Simulation summary

With r2SCAN, we obtain for the (111) surface of CaInN (P4/nmm) a work function of 3.95 eV. With r2SCAN, we obtain for LiZn2BS4 (Pmc21) a formation energy of -0.94 eV per atom. Calculations on KAs (potassium arsenide) (Cmcm) with HSE06+D3 yield a net magnetic moment of 0.00 μB per atom. Calculations on Th2Pa2O9 (P-3m1) with DD-r2SCANH with spin-orbit coupling yield a theoretical band gap of 4.99 eV. With r2SCAN+rVV10, we obtain for PbGe₆O₁₄ (C2/m) a density of 7.05 g/cm³, an energy above competing phases of 35 meV/atom and a cohesive energy of 4.96 eV/atom. With r2SCAN+rVV10, we obtain for Na₃Zn₄InF₁₂ (sodium zinc indium fluoride) (R3) a density of 4.62 g/cm³ and a cohesive energy of 3.83 eV/atom. With HSE06, we obtain for LiYGe (lithium yttrium germanide) (P6̄2m) a theoretical band gap of 0.00 eV. Calculations on a neutral Y vacancy in Y2MnOs3 (P63/mmc) with r2SCAN yield a change of the net moment by a vacancy of 0.07 μB. With r2SCAN, we obtain for Ba₂Sc₂B₄O₁₁ (P2₁/c) a formation energy of -3.13 eV per atom. With r2SCAN+U, we obtain for MnMgSiO₄ olivine a bulk modulus of 129 GPa. Calculations on Hg₁₂Sr₃TeS₁₄ (C2) with HSE06 with spin-orbit coupling yield a band gap with spin-orbit coupling in HSE06 of 2.07 eV, a spin splitting at the valence edge in HSE06 of 8 meV, a linear coefficient of the valence edge's spin splitting in HSE06 of 0.12 eV Å, a share of Rashba's pattern in the valence edge's spins in HSE06 of 16 %, a share of the valence edge's spins on one axis in HSE06 of 50 % and an overall share of the valence edge's spins on one axis in HSE06 of 50 %. Calculations on LaI₂Cl (Cmcm) (compare: mixture) with PBEsol yield a volume in PBEsol of 41.53 Å³ per atom and a formation energy in PBEsol of -1.856 eV per atom.